{"compound": "orthorhombic BaPtAs2", "space_group": "#63", "system": "r2SCAN-optimized geometry with lattice parameters c < a < b", "method": "GGA-PBEsol", "product of bulk resistivity and electron mean free path for current along a, with constant mean free path [×10⁻¹⁶ Ω m²]": 18.1, "resistivity–mean free path product for transport along b, constant-λ approximation [×10⁻¹⁶ Ω m²]": 50.2, "ρ₀λ product along c (constant mean free path approximation) [×10⁻¹⁶ Ω m²]": 15.7, "product of bulk resistivity and electron mean free path ρ0λ (constant λ, conductivity averaged over directions) [×10⁻¹⁶ Ω m²]": 21.6}